Relaxed structures from a DFT study of an SnS-type monolayer of Pb2STe (Pb and S above, Pb and Te below)

They can include metastable forms, forms that only their symmetry keeps from distorting, and reference structures, such as a clean host or a free molecule. Many lattices were held, and may come from another functional.

A free-standing sheet (2 Pb, 1 S and 1 Te atoms), loosely relaxed in r2SCAN+rVV10 with the lattice free:
4
Lattice="4.6098 0 0 0 4.3965 0 0 0 18" pbc="T T F"
Te 0.097 0 7.492
Pb 2.475 2.198 7.682
S 2.315 2.198 10.359
Pb 0.523 0 10.467

A free-standing sheet (2 Pb, 1 S and 1 Te atoms), relaxed in r2SCAN+rVV10 with the lattice free:
4
Lattice="4.5962 0 0 0 4.4021 0 0 0 17" pbc="T T F"
Te 0.099 0 7.013
Pb 2.467 2.201 7.205
S 2.316 2.201 9.881
Pb 0.512 0 9.983

A free-standing sheet (2 Pb, 1 S and 1 Te atoms), relaxed in r2SCAN+rVV10:
4
Lattice="4.5962 0 0 0 4.4021 0 0 0 17" pbc="T T F"
Te 0.2 0 6.984
Pb 2.498 2.201 7.246
Pb 0.2 0 9.95
S 2.498 2.201 9.91

A free-standing sheet (2 Pb, 1 S and 1 Te atoms), relaxed in r2SCAN+rVV10:
4
Lattice="4.5962 0 0 0 4.4021 0 0 0 17" pbc="T T F"
Te 0.1 0 6.992
Pb 2.466 2.201 7.184
S 2.316 2.201 9.861
Pb 0.512 0 9.963

A free-standing sheet (2 Pb, 1 S and 1 Te atoms), relaxed in r2SCAN+rVV10 with the lattice free:
4
Lattice="4.4443 0 0 0 4.4443 0 0 0 17" pbc="T T F"
Te 0.193 0 6.967
Pb 2.415 2.222 7.248
S 2.415 2.222 9.923
Pb 0.193 0 9.952

A free-standing sheet (2 Pb, 1 S and 1 Te atoms), relaxed in r2SCAN+rVV10 with the lattice free:
4
Lattice="4.4835 0.0287 0 0.0287 4.4835 0 0 0 17" pbc="T T F"
Te 0.167 4.428 6.997
Pb 2.43 2.236 7.22
S 2.342 2.149 9.898
Pb 0.381 0.187 9.973

A free-standing sheet (2 Pb, 1 S and 1 Te atoms), relaxed in r2SCAN+rVV10:
4
Lattice="4.5962 0 0 0 4.4021 0 0 0 17" pbc="T T F"
Te 0.2 4.324 7.004
Pb 2.498 2.166 7.221
S 2.498 2.042 9.892
Pb 0.2 0.272 9.971

A free-standing sheet (2 Pb, 1 S and 1 Te atoms), relaxed in r2SCAN+rVV10 while held at one point of the path of reversal:
4
Lattice="4.5962 0 0 0 4.4021 0 0 0 17" pbc="T T F"
Te 0.176 0.009 6.999
Pb 2.512 2.205 7.25
S 2.336 2.22 9.922
Pb 0.371 4.369 9.975

A free-standing sheet (2 Pb, 1 S and 1 Te atoms), relaxed in r2SCAN+rVV10:
4
Lattice="4.5962 0 0 0 4.4021 0 0 0 17" pbc="T T F"
Te 0.3 0 7.015
Pb 2.528 2.201 7.206
S 2.679 2.201 9.883
Pb 4.483 0 9.985

A free-standing sheet (2 Pb, 1 S and 1 Te atoms), relaxed in r2SCAN with the lattice free:
4
Lattice="4.6448 0 0 0 4.4181 0 0 0 17" pbc="T T F"
Te 0.09 0 7.003
Pb 2.497 2.209 7.176
S 2.324 2.209 9.852
Pb 0.541 0 9.969

A free-standing sheet (2 Pb, 1 S and 1 Te atoms), relaxed in r2SCAN:
4
Lattice="4.6448 0 0 0 4.4181 0 0 0 17" pbc="T T F"
Te 0.202 0 6.981
Pb 2.524 2.209 7.236
Pb 0.202 0 9.942
S 2.524 2.209 9.897

A free-standing sheet (2 Pb, 1 S and 1 Te atoms), relaxed in r2SCAN:
4
Lattice="4.6448 0 0 0 4.4181 0 0 0 17" pbc="T T F"
Te 0.089 0 7.002
Pb 2.497 2.209 7.177
S 2.324 2.209 9.852
Pb 0.541 0 9.969

A free-standing sheet (2 Pb, 1 S and 1 Te atoms), relaxed in r2SCAN with the lattice free:
4
Lattice="4.4663 0 0 0 4.4663 0 0 0 17" pbc="T T F"
Te 0.194 0 6.963
Pb 2.427 2.233 7.236
Pb 0.194 0 9.946
S 2.427 2.233 9.911

A free-standing sheet (2 Pb, 1 S and 1 Te atoms), relaxed in r2SCAN with the lattice free:
4
Lattice="4.5126 0.0339 0 0.0339 4.5126 0 0 0 17" pbc="T T F"
Te 0.168 4.452 6.997
Pb 2.449 2.255 7.205
S 2.35 2.155 9.883
Pb 0.398 0.203 9.97

A free-standing sheet (2 Pb, 1 S and 1 Te atoms), relaxed in r2SCAN:
4
Lattice="4.6448 0 0 0 4.4181 0 0 0 17" pbc="T T F"
Te 0.202 4.334 7.005
Pb 2.524 2.172 7.207
S 2.524 2.034 9.876
Pb 0.202 0.296 9.967

A free-standing sheet (2 Pb, 1 S and 1 Te atoms), relaxed in r2SCAN while held at one point of the path of reversal:
4
Lattice="4.6448 0 0 0 4.4181 0 0 0 17" pbc="T T F"
Te 0.186 0 6.98
Pb 2.546 2.209 7.228
S 2.354 2.209 9.896
Pb 0.366 0 9.952

A free-standing sheet (2 Pb, 1 S and 1 Te atoms), relaxed in r2SCAN while held at one point of the path of reversal:
4
Lattice="4.6448 0 0 0 4.4181 0 0 0 17" pbc="T T F"
Te 0.165 0.045 7.012
Pb 2.53 2.229 7.238
S 2.382 2.3 9.909
Pb 0.375 4.262 9.981

A free-standing sheet (2 Pb, 1 S and 1 Te atoms), relaxed in r2SCAN:
4
Lattice="4.6448 0 0 0 4.4181 0 0 0 17" pbc="T T F"
Te 0.314 0 7.017
Pb 2.551 2.209 7.19
S 2.724 2.209 9.866
Pb 4.507 0 9.983

A free-standing sheet (2 Pb, 1 S and 1 Te atoms), relaxed in PBEsol with the lattice free:
4
Lattice="4.5158 0 0 0 4.3697 0 0 0 17" pbc="T T F"
Te 0.118 0 6.949
Pb 2.424 2.185 7.227
Pb 0.467 0 9.924
S 2.292 2.185 9.899

A free-standing sheet (2 Pb, 1 S and 1 Te atoms), relaxed in PBEsol:
4
Lattice="4.5158 0 0 0 4.3697 0 0 0 17" pbc="T T F"
Te 0.196 0 6.994
Pb 2.454 2.185 7.318
Pb 0.196 0 9.962
S 2.454 2.185 9.979

A free-standing sheet (2 Pb, 1 S and 1 Te atoms), relaxed in PBEsol:
4
Lattice="4.5158 0 0 0 4.3697 0 0 0 17" pbc="T T F"
Te 0.118 0 6.949
Pb 2.425 2.185 7.228
Pb 0.467 0 9.924
S 2.291 2.185 9.9

A free-standing sheet (2 Pb, 1 S and 1 Te atoms), relaxed in PBEsol with the lattice free:
4
Lattice="4.3957 0 0 0 4.3957 0 0 0 17" pbc="T T F"
Te 0.191 0 6.976
Pb 2.389 2.198 7.323
Pb 0.191 0 9.962
S 2.389 2.198 9.992

A free-standing sheet (2 Pb, 1 S and 1 Te atoms), relaxed in PBEsol with the lattice free:
4
Lattice="4.4285 0.0259 0 0.0259 4.4285 0 0 0 17" pbc="T T F"
Te 0.173 4.384 7
Pb 2.402 2.21 7.301
Pb 0.352 0.16 9.979
S 2.323 2.132 9.974

A free-standing sheet (2 Pb, 1 S and 1 Te atoms), relaxed in PBEsol:
4
Lattice="4.5158 0 0 0 4.3697 0 0 0 17" pbc="T T F"
Te 0.196 4.306 7.006
Pb 2.454 2.156 7.3
Pb 0.196 0.237 9.978
S 2.454 2.041 9.969

A free-standing sheet (2 Pb, 1 S and 1 Te atoms), relaxed in PBEsol while held at one point of the path of reversal:
4
Lattice="4.5158 0 0 0 4.3697 0 0 0 17" pbc="T T F"
Te 0.16 0.001 7
Pb 2.453 2.185 7.307
S 2.307 2.185 9.975
Pb 0.381 4.368 9.975

A free-standing sheet (2 Pb, 1 S and 1 Te atoms), relaxed in PBEsol:
4
Lattice="4.5158 0 0 0 4.3697 0 0 0 17" pbc="T T F"
Te 0.275 0 7.012
Pb 2.484 2.185 7.291
Pb 4.441 0 9.988
S 2.617 2.185 9.963

A free-standing sheet (2 Pb, 1 S and 1 Te atoms), relaxed in LDA with the lattice free:
4
Lattice="4.4574 0 0 0 4.3313 0 0 0 17" pbc="T T F"
Te 0.117 0 6.963
Pb 2.394 2.166 7.23
Pb 0.445 0 9.921
S 2.276 2.166 9.886

A free-standing sheet (2 Pb, 1 S and 1 Te atoms), relaxed in LDA:
4
Lattice="4.4574 0 0 0 4.3313 0 0 0 17" pbc="T T F"
Te 0.194 0 7.003
Pb 2.422 2.166 7.313
Pb 0.194 0 9.956
S 2.422 2.166 9.96

A free-standing sheet (2 Pb, 1 S and 1 Te atoms), relaxed in LDA:
4
Lattice="4.4574 0 0 0 4.3313 0 0 0 17" pbc="T T F"
Te 0.117 0 6.962
Pb 2.394 2.166 7.231
Pb 0.444 0 9.919
S 2.276 2.166 9.888

A free-standing sheet (2 Pb, 1 S and 1 Te atoms), relaxed in LDA with the lattice free:
4
Lattice="4.3549 0 0 0 4.3549 0 0 0 17" pbc="T T F"
Te 0.189 0 6.987
Pb 2.367 2.177 7.318
Pb 0.189 0 9.955
S 2.367 2.177 9.972

A free-standing sheet (2 Pb, 1 S and 1 Te atoms), relaxed in LDA with the lattice free:
4
Lattice="4.383 0.0225 0 0.0225 4.383 0 0 0 17" pbc="T T F"
Te 0.168 4.339 7.01
Pb 2.376 2.187 7.297
Pb 0.339 0.15 9.971
S 2.306 2.117 9.954

A free-standing sheet (2 Pb, 1 S and 1 Te atoms), relaxed in LDA:
4
Lattice="4.4574 0 0 0 4.3313 0 0 0 17" pbc="T T F"
Te 0.194 4.268 7.014
Pb 2.422 2.139 7.297
Pb 0.194 0.218 9.97
S 2.422 2.037 9.951

A free-standing sheet (2 Pb, 1 S and 1 Te atoms), relaxed in LDA while held at one point of the path of reversal:
4
Lattice="4.4574 0 0 0 4.3313 0 0 0 17" pbc="T T F"
Te 0.15 0 7.008
Pb 2.418 2.166 7.299
Pb 0.378 0 9.967
S 2.286 2.165 9.952

A free-standing sheet (2 Pb, 1 S and 1 Te atoms), relaxed in LDA:
4
Lattice="4.4574 0 0 0 4.3313 0 0 0 17" pbc="T T F"
Te 0.27 0 7.021
Pb 2.451 2.166 7.288
S 2.568 2.166 9.944
Pb 4.4 0 9.979

A free-standing sheet (8 Pb, 4 S and 4 Te atoms), loosely relaxed in r2SCAN+rVV10:
16
Lattice="9.1924 0 0 0 8.8041 0 0 0 17" pbc="T T F"
Te 0.083 0.006 6.967
Te 4.678 0.156 6.97
Te 4.679 4.408 6.969
Te 0.082 4.558 6.971
Pb 2.306 2.281 7.219
Pb 7.051 2.281 7.218
Pb 2.455 6.683 7.218
Pb 6.903 6.683 7.219
S 2.081 2.281 9.902
S 7.275 2.279 9.901
S 2.679 6.684 9.901
S 6.677 6.684 9.901
Pb 0.082 0.31 9.964
Pb 0.081 4.248 9.967
Pb 4.676 4.715 9.965
Pb 4.679 8.653 9.966

A free-standing sheet (8 Pb, 4 S and 4 Te atoms), loosely relaxed in r2SCAN+rVV10:
16
Lattice="9.1924 0 0 0 8.8041 0 0 0 17" pbc="T T F"
Te 0.184 4.345 6.971
Te 4.68 4.346 6.967
Te 0.084 8.749 6.968
Te 4.78 8.748 6.968
Pb 2.433 2.132 7.193
Pb 7.028 2.157 7.194
Pb 7.029 6.534 7.193
Pb 2.432 6.559 7.193
S 2.434 1.932 9.873
S 7.026 2.358 9.874
S 7.027 6.334 9.873
S 2.432 6.76 9.873
Pb 5.043 4.346 9.954
Pb 9.008 4.346 9.957
Pb 0.451 8.748 9.955
Pb 4.416 8.748 9.955
